With HSEsol, we obtain for the F$_{i}$-F$_{O}$ complex in indium gallium zinc oxide in #10 (cation-ordered supercell, global-minimum configuration found per charge state) (remark: not checked against measurements) a V$_{rel}$ (q = +1, E$_{F}$ = VBM) of 12.0 Å3 and a relaxation volume (charge state +1, electron reservoir at the CBM) of 15.6 Å3.
Calculations on an Al$_{C}$ center in 4H-carborundum (most favourable atomic arrangement for each defect charge) with DD-r2SCAN (remark: the same atoms are lower as another defect; not checked against measurements) yield a relaxation volume of the defect with charge 0 of 18.5 Å3, a dE_f/dε for biaxial strain in the (001) plane, tension positive, q = 0 of -436 meV/%, a dE_f/dε for uniaxial stress ∥ [100] (ε > 0 in tension, q = 0, min. over orientations) of -231 meV/% and a dE_f/dε for uniaxial stress ∥ [100] (ε > 0 in tension, q = 0, max. over orientations) of -145 meV/%.
Calculations on a Fe$_{Zr}$ center in monoclinic zirconium oxide in #14 (most favourable atomic arrangement for each defect charge) with hybrid DFT (HSE06) (remark: the spin is unsure; not checked against measurements) yield a relaxation volume of the defect with charge 0 of -3.0 Å3.
Calculations on a Pt$_{Si}$ center in diamond cubic elemental silicon (most favourable atomic arrangement for each defect charge) with hybrid DFT (HSE06) (remark: the spin is unsure) yield a V$_{rel}$ (q = -1, E$_{F}$ = VBM) of -1.9 Å3, a relaxation volume (charge state -1, electron reservoir at the CBM) of 1.0 Å3, a (dE_f/dε_∥)_min over orientations, (001) biaxial strain, tension positive, q = -1, E$_{F}$ = E$_{VBM}$ of -108 meV/%, a maximum dE_f/dε over defect orientations for biaxial tensile strain in the (001) plane, q = -1, E$_{F}$ at the VBM of 76 meV/%, a rate of change of the formation energy with uniaxial-stress tensile strain along [110], q = -1, Fermi energy at the valence band edge, lowest value over orientations of -98 meV/% and a maximum strain derivative of the defect formation energy over orientations, uniaxial tension along [110], charge state -1, Fermi level at the VBM of 35 meV/%.
Calculations on Li on Ni's site in Ni in Fm-3m with DFT (PBEsol) (remark: the same calculation in RPBE missed its lab check) yield a V$_{rel}$ of -0.2 Å3, a strain derivative of the formation energy under tensile biaxial strain in the (111) plane of 4 meV/% and a strain derivative of the defect formation energy under uniaxial tension along [100] of 1 meV/%.
Calculations on Ge on Hf's site in HfZrO4 in Pc (an ordered alloy, in its lowest form at each charge) with hybrid DFT (HSE06) (remark: not checked against measurements) yield a V$_{rel}$ (q = -2, E$_{F}$ = VBM) of 9.5 Å3, a relaxation volume (charge state -2, electron reservoir at the CBM) of 6.1 Å3, a change in formation energy per unit tensile biaxial strain in the (001) plane for charge state -2 with the Fermi level at the valence band maximum of -188 meV/% and a strain derivative of the defect formation energy under uniaxial tension along [100], charge state -2, Fermi level at the VBM of -15 meV/%.
With DFT (r2SCAN), we obtain for N bound to the Al vacancy in platinum dialuminide in #225 (N–Al coordination number 4, V_Al rearranged to V_Pt + Pt_Al) (remark: rough, from a coarse k-mesh) a V$_{rel}$ of -11.8 Å3.
Calculations on a Cu$_{Hf}$ center in monoclinic hafnium dioxide (most favourable atomic arrangement for each defect charge) with DD-r2SCAN (remark: the spin is unsure; not checked against measurements) yield a V$_{rel}$ (q = -1, E$_{F}$ = VBM) of -1.4 Å3 and a relaxation volume (charge state -1, electron reservoir at the CBM) of -2.7 Å3.